Calculated properties

[DFT (r2SCAN)] hexagonal LuHfB₄ (space group P6/mmm): energy of formation = -0.93 eV per atom
[r²SCAN+rVV10] ZnSi2As2 (space group I41/amd): energy of formation = -0.17 eV per atom
[DFT (r2SCAN)] monoclinic AgTeO₃ (space group P2₁/m): energy of formation = -0.82 eV per atom
[DFT (r2SCAN)] triclinic Cu₂GeO₃ (space group P1̄): energy of formation = -1.07 eV per atom
[DFT (r2SCAN)] orthorhombic Ba₇Cd₂Zn₄Hf₄O₂₁ (space group Cmmm): energy of formation = -2.74 eV per atom
[DFT (r2SCAN)] tetragonal TiNi₆Be₂Ga₃ (space group P4mm): energy of formation = -0.40 eV per atom
[DFT (r2SCAN)] L1₁-ordered PtCu: energy of formation = -0.18 eV per atom
[DFT (r2SCAN)] AgAuZn2 (space group P21): energy of formation = -0.14 eV per atom